1. OH-terminated α-Al₂O₃(1-102) with 4.1 terminal OH nm⁻² and 4.1 bridging OH nm⁻², band of the O-H stretch of OH bonded to Al (one mode per cell) at the reacting site after the step O-H* + HfCl4 → O-HfCl3* + HCl, simulation cell of 1.2 nm²: r2SCAN+rVV10 (remark: such values missed their lab check in r2SCAN+rVV10; the product may have lower forms) wave number (harmonic) 3869 cm⁻¹, Morse-estimated fundamental ν_01 3683 cm⁻¹, vibrational wavenumber in the harmonic approximation with hydrogen exchanged for deuterium 2818 cm⁻¹